At the DFT (r2SCAN) level, the (100) face of Ta₇Mo (No. 139) (slab thickness = 9.2 Å) shows a surface energy of 2.59 J/m2. According to DFT (PBEsol), the (100) surface of CaPdBN (P4/nmm) (5.6 Å film) has a surface energy of 1.45 J/m2. According to hybrid DFT (HSE06), the (110) face of CdF₂ (cadmium fluoride) (No. 136) (slab thickness = 14.5 Å) has a surface energy of 0.41 J/m2. At the rev-vdW-DF2 level, the (10-10) surface of Pt5Al (P-62m) (16.6 Å film) (remark: doubtful: it includes the strain energy of another functional's geometry) shows a surface energy of 2.22 J/m2. According to DFT (PBEsol), the (100) face of K₂CaBr₄ (No. 12) (slab thickness = 12.2 Å) has a surface energy of 0.13 J/m2. At the r2SCAN+D3(BJ)-ATM level, the (10-11) surface of YScO3 (R-3) (9.1 Å film) shows a surface energy of 1.98 J/m2. According to MEAM (force field), the (112̄0) face of Mn₂Fe₂Co (No. 160) (slab thickness = 6.1 Å) has a surface energy of 1.96 J/m2. According to PET-OMAD-S (machine-learned potential), the (100) surface of SrZn2As2 (I4/mmm) (8.0 Å film) has a surface energy of 0.79 J/m2.